First-principles data

Task: estimate the LDA on r²SCAN+rVV10 geometries result for a ferroelectric o-phase (Pca21) Hf0.5Zr0.5O2 (001) layer between two grounded Ti-terminated TiN (111) contacts (8 cation planes thick, ordered alloy, rock-salt TiN strained to fit the film, abrupt single-domain model, polarization counted from cubic fluorite, with Y in place of all the outermost cations and 1/2 O removed for each outermost cation at its top interface, polarized toward the top interface) (remark: the same calculation in HSE06 missed its lab check).
Answer: n-type Schottky barrier with polarisation pointing away from the interface 0.65 eV, electron barrier Φ_e at the interface with positive bound polarization charge 0.41 eV, hole barrier height for polarization directed away from the interface 3.32 eV and hole Schottky barrier height with polarization pointing toward the interface 3.56 eV